First-principles data

crystal & space group & system & method & remark & result \\
\hline
Mo10Ag6O33 & P-1 & Cd atom occupying an Ag lattice site, 2i site at (0.49, 0.45, 0.76) & r2SCAN with HSE06 band edges & further charges may be stable & unpaired electrons (charge +1) 0.00; unpaired electrons (charge 0) 1 \\
PtSi3P2 & P1 & Ge on P's site, site 1a at 0.44 0.68 0.33 & HSE06 & - & transition level above valence band (0/-1) 0.01 eV; transition level below conduction band (0/-1) 1.00 eV \\